Calculated properties

[HSE06 hybrid DFT] triclinic ordered Na0.75Li0.25FeO2 (P1, No. 1): net magnetization = 0.00 μB/atom
[PBEsol+U] V2AsPO8 (I-4): net magnetization = 0.33 μB/atom
[DFT (PBE)] tetragonal manganese distannide (I4/mcm, No. 140): net magnetization = 0.66 μB/atom
[DFT (PBE)] tetragonal FeRuCo3Ni3 (P-4m2, No. 115), -1% uniaxial strain along [100]: net magnetization = 1.28 μB/atom
[DFT (PBE)] tetragonal chromium mononitride (I4/mmm, No. 139), at 10 GPa: net magnetization = 0.00 μB/atom
[DFT (PBEsol)] monoclinic SbFeO2F2 (C2/c, No. 15), at 8 GPa: net magnetization = 0.00 μB/atom
[DFT (PBE)] tetragonal SmAuSi (P4/nmm, No. 129), on the lattice of SmRuSi: net magnetization = 1.92 μB/atom
[DFT (PBE)] PtNi4 (C2/m), spins alternating (010) planes: net magnetization = 0.00 μB/atom
[DFT (PBEsol)] orthorhombic VPbO4 (Cmmm, No. 65), on the lattice of VSnO4: net magnetization = 0.15 μB/atom
[PBE+U] orthorhombic Sr2CoGaO5 (Fmmm, No. 69): net magnetization = 0.00 μB/atom
[LAK] trigonal W3MoCrN5 (P3m1, No. 156) (remark: doubtful): net magnetization = 0.20 μB/atom
[r2SCAN meta-GGA] monoclinic MnV2SnO6 (P2_1/m, No. 11): net magnetization = 0.10 μB/atom